Within r2SCAN+rVV10, Sr3GeO [R-3] (remark: the magnetic order is undecided) is found to have a net magnetization of 0.0 μB per atom.

Within r2SCAN, Mg4ZnO5 [Cmmm] is found to have a net magnetization of 0.0 μB per atom.

SiTe2 [I-43m] was studied in r2SCAN+rVV10, where its net magnetization equals 0.0 μB per atom.

TaGa2Al [I-4m2] was studied in r2SCAN, where its net magnetization equals 0.0 μB per atom.

Pd3PtGa2Al3 [R3m] was studied in r2SCAN, where its net magnetization equals 0.0 μB per atom.

W14O41(O2) [P-1] was studied in r2SCAN, where its net magnetization equals 0.0 μB per atom.

Al4Si3O12 [I222] was studied in r2SCANh, where its net magnetization equals 0.0 μB per atom.

PtAg2F [R-3m] was studied in r2SCAN, where its net magnetization equals 0.0 μB per atom.